DFT-r2SCAN run on tantalum cobalt germanide Ta2Co3Ge (P63/mmc, no. 194) finished: volume = 12.9 Å³/atom
DFT-r2SCAN run on C11H12OS2 (P-1) finished: r2SCAN gap without the coupling = 2.16 eV